DFT results

## Ta3NbB4S2 [P3m1]
r2SCAN+rVV10 results
E_form: -0.88 eV/atom

## Be2SiS4 [I-42m]
r²SCAN results
E_form: -0.98 eV/atom

## Ta3As2Te2 [R3m]
r²SCAN results
E_form: -0.51 eV/atom

## Nb2V4O13 [Cm]
r²SCAN results
E_form: -2.69 eV/atom